Computed values

Calculations on IrRu3 (Pm-3m) with DFT (PBEsol) yield a bulk resistivity at room temperature of 7.2 μΩ cm.
Calculations on CdZr2N (R-3m) (in the unit cell of MgZr2N) with r2SCAN meta-GGA yield a bulk resistivity at room temperature of 39.4 μΩ cm.
With r2SCAN meta-GGA, we obtain for Ti4GePN2 (P-6m2) (on the lattice of V4GePN2) a bulk resistivity at room temperature of 20.3 μΩ cm.
Calculations on Ta3W2Ti (P3m1) with DFT (PBEsol) yield a bulk resistivity at room temperature of 21.4 μΩ cm.
Calculations on ThCr2Si2-type SrRh2As2 with r2SCAN meta-GGA yield a bulk resistivity at room temperature of 43.3 μΩ cm.
With DFT (PBEsol), we obtain for ZrCuGe (P-62m) a bulk resistivity at room temperature of 122.8 μΩ cm.
Calculations on YCoNiB2 (I-4m2) with DFT (PBEsol) yield a bulk resistivity at room temperature of 19.2 μΩ cm.
Calculations on V3SnC2 (P6_3/mmc) with DFT (PBEsol) yield a bulk resistivity at room temperature of 33.7 μΩ cm.
Calculations on Lu3Ag2Al (P-3m1) with r2SCAN meta-GGA yield a bulk resistivity at room temperature of 35.3 μΩ cm.
Calculations on LaLuS2 (R3m) with DFT (PBEsol) yield a bulk resistivity at room temperature of 24.8 μΩ cm.
Calculations on TaZr3C4 (Pm-3m) (in the unit cell of TaTi3C4) with DFT (PBEsol) yield a bulk resistivity at room temperature of 9.5 μΩ cm.
With DFT (PBEsol), we obtain for Mo3As (Pm-3n) (in the unit cell of Nb3As) a bulk resistivity at room temperature of 44.6 μΩ cm.
With r2SCAN meta-GGA, we obtain for ZrV2B6 (P6/mmm) a bulk resistivity at room temperature of 12.2 μΩ cm.
With DFT (PBEsol), we obtain for TiNbCN (P2_1/m) a bulk resistivity at room temperature of 18.1 μΩ cm.
With r2SCAN meta-GGA, we obtain for PtAu3 (P-6m2) a bulk resistivity at room temperature of 4.6 μΩ cm.
With r2SCAN meta-GGA, we obtain for Sc4NiCu3 (P4/mmm) a bulk resistivity at room temperature of 21.5 μΩ cm.
With r2SCAN meta-GGA, we obtain for NbNi4 (I4/m) a bulk resistivity at room temperature of 45.8 μΩ cm.
Calculations on ZrNbMo (P3m1) with DFT (PBEsol) yield a bulk resistivity at room temperature of 24.8 μΩ cm.
Calculations on BaZnSnSi2 (I-4m2) with DFT (PBEsol) yield a bulk resistivity at room temperature of 37.8 μΩ cm.
With DFT (PBEsol), we obtain for HfNbN2 (P-3m1) (on the lattice of HfZrN2) a bulk resistivity at room temperature of 62.4 μΩ cm.
With r2SCAN meta-GGA, we obtain for Mg3Rh2Ni (Cmmm) a bulk resistivity at room temperature of 5.7 μΩ cm.
Calculations on BaLaZr2O5 (P4/mmm) with DFT (PBEsol) yield a bulk resistivity at room temperature of 78.6 μΩ cm.
Calculations on Ba2SnGe (Amm2) with DFT (PBEsol) (remark: doubtful) yield a bulk resistivity at room temperature of 74.6 μΩ cm.
With DFT (PBEsol), we obtain for Ti2VAl2 (Amm2) a bulk resistivity at room temperature of 46.9 μΩ cm.
With DFT (PBEsol), we obtain for Mo4RhPt3 (Amm2) a bulk resistivity at room temperature of 14.5 μΩ cm.
Calculations on Hf2ZrC3 (I4/mmm) with DFT (PBEsol) yield a bulk resistivity at room temperature of 15.6 μΩ cm.
Calculations on YNi2Ge (R-3m) with DFT (PBEsol) yield a bulk resistivity at room temperature of 14.5 μΩ cm.
Calculations on TiPtAl2 (P4/mmm) with r2SCAN meta-GGA yield a bulk resistivity at room temperature of 22.0 μΩ cm.
Calculations on La2AuAl7 (P4mm) with DFT (PBEsol) yield a bulk resistivity at room temperature of 40.1 μΩ cm.
With DFT (PBEsol), we obtain for Zr4PdAg3 (P4/mmm) a bulk resistivity at room temperature of 26.0 μΩ cm.
With DFT (PBEsol), we obtain for BaLaZn4 (P6/mmm) (remark: doubtful) a bulk resistivity at room temperature of 108.6 μΩ cm.
Calculations on CaLaAu2 (Fm-3m) with r2SCAN meta-GGA yield a bulk resistivity at room temperature of 22.2 μΩ cm.